Computed values

[DD-RSH-CAM] Al₇BN₈ (space group Cm), Pd substituting for Al (PdAl), ordered alloy, Wyckoff position 4b, coordinated by 4 N at an average distance of 1.90 Å: nearest-neighbour Pd–N distance, charge state 0 = 2.03 Å, Pd dopant offset from the lattice site at q = 0 = 0.33 Å, nearest-neighbour Pd–N distance, charge state -1 = 2.12 Å, Pd dopant offset from the lattice site at q = -1 = 0.22 Å, nearest-neighbour Pd–N distance, charge state -2 = 2.10 Å, Pd dopant offset from the lattice site at q = -2 = 0.44 Å